First-principles data

| formula | symmetry | theory | remark | energy relative to the composition-weighted average of TiNb2Al9 and TiTa2Al9 in their C2/m forms [meV/atom] |
|---|---|---|---|---|
| TiTaNbAl9 | Cm | r2SCAN+rVV10 | doubtful: it includes the strain energy of another functional's geometry | -0.333 |